PdIn [Pm-3m] / PBEsol / density of states within about 0.2 eV of the Fermi level: 0.348 states/eV per atom / mean Fermi velocity: 10.45 10⁵ m/s / shear modulus (Hill average): 33.58 GPa / Young's modulus (Hill average): 93.12 GPa / elastic constant C11: 157.2 GPa / elastic constant C12: 127.0 GPa
Au2Bi [Fd-3m] / TPSS / density of states within about 0.2 eV of the Fermi level: 0.232 states/eV per atom
RuPt2NiGe4 [Pm] / PBEsol / density of states within about 0.2 eV of the Fermi level: 0.380 states/eV per atom
SnIn2Te4, sheet / PBEsol / density of states within about 0.2 eV of the Fermi level: 0.260 states/eV per atom